DFT results

crystal & symmetry & case & theory & remark & result \\
\hline
Hg4Cu3 & I4/mmm & - & optPBE-vdW & - & mean density of states in a window of roughly ±0.2 eV centred on E$_{F}$ 0.326 states/eV per atom \\
LaPdCuZn & R3m & -0.5% biaxial strain in the (0001) plane & hybrid DFT (HSE06) & - & mean density of states in a window of roughly ±0.2 eV centred on E$_{F}$ 0.472 states/eV per atom; mean Fermi speed 5.961 10⁵ m/s; energy relative to the unstrained structure 0.561 meV atom⁻¹; mean in-plane stress σ$_{∥}$ (positive = tensile) -0.762 GPa \\
YNiMn & Pmma & - & DFT (r2SCAN) & - & mean density of states in a window of roughly ±0.2 eV centred on E$_{F}$ 1.152 states/eV per atom \\
BaAu$_{5}$ & P6/mmm, hexagonal & - & WC & doubtful & mean density of states in a window of roughly ±0.2 eV centred on E$_{F}$ 0.439 states/eV per atom \\
Ta3Re4Si & Pmmm & - & hybrid DFT (HSE06) & - & mean density of states in a window of roughly ±0.2 eV centred on E$_{F}$ 0.311 states/eV per atom \\
AgSmLa2 & I4/mmm & - & DFT (PBEsol) & not the ground state & mean density of states in a window of roughly ±0.2 eV centred on E$_{F}$ 3.332 states/eV per atom; spin polarization ratio near the Fermi energy 60.73 %; highest spin moment of any atom 5.700 Bohr magnetons \\
Re$_{4}$Fe$_{2}$CoNi$_{3}$ & P4mm, tetragonal & - & HISS & - & mean density of states in a window of roughly ±0.2 eV centred on E$_{F}$ 0.325 states/eV per atom; spin polarization ratio near the Fermi energy 4.98 %; highest spin moment of any atom 3.064 Bohr magnetons \\
Sc$_{3}$TiPd$_{4}$ & I4/mmm, tetragonal & +2% biaxial strain in the (001) plane & DFT-LDA & - & mean density of states in a window of roughly ±0.2 eV centred on E$_{F}$ 0.999 states/eV per atom \\
Li2BaCd2Ge2 & R-3m & - & AM05 & - & mean density of states in a window of roughly ±0.2 eV centred on E$_{F}$ 0.255 states/eV per atom \\
TaVPd & P4mm, tetragonal & - & SG4 & - & mean density of states in a window of roughly ±0.2 eV centred on E$_{F}$ 0.917 states/eV per atom \\
Sc$_{2}$GaSb & Cmcm, orthorhombic & -2.4% uniaxial strain along [001] & SOGGA & - & mean density of states in a window of roughly ±0.2 eV centred on E$_{F}$ 0.518 states/eV per atom \\
Rh$_{4}$NiAl$_{5}$ & P4/mmm, tetragonal & - & hybrid DFT (HSE06) & - & mean density of states in a window of roughly ±0.2 eV centred on E$_{F}$ 0.222 states/eV per atom \\
W$_{3}$Au & Pm$\bar{3}$n, cubic & -1.6% uniaxial strain along [111] & HISS & doubtful & mean density of states in a window of roughly ±0.2 eV centred on E$_{F}$ 0.540 states/eV per atom; energy relative to the unstrained structure -1.248 meV atom⁻¹ \\
TiTaRe$_{3}$ & Fmm2, orthorhombic & at 10 GPa & DFT (PBEsol) & - & mean density of states in a window of roughly ±0.2 eV centred on E$_{F}$ 0.607 states/eV per atom \\
Ag$_2$BeSe$_4$Sn & I-42m & +2% (001) biaxial strain, out-of-plane dimension fixed & SCAN+rVV10 & - & mean density of states in a window of roughly ±0.2 eV centred on E$_{F}$ 0.073 states/eV per atom \\
Hg$_{5}$Se$_{2}$Te$_{3}$ & Immm, orthorhombic & - & DFT (r2SCAN) & - & mean density of states in a window of roughly ±0.2 eV centred on E$_{F}$ 0.527 states/eV per atom \\